Simulation summary

Calculations on CsBa$_{2}$ReO$_{6}$ in R-3 with hybrid DFT (HSE06) yield a calculated minimum direct band gap of 3.66 eV, a calculated SOC-corrected band gap of 3.36 eV and a calculated minimum direct band gap with spin-orbit coupling of 3.59 eV.

With hybrid DFT (HSE06), we obtain for CoPO4 in C2221 a calculated minimum direct band gap of 2.97 eV.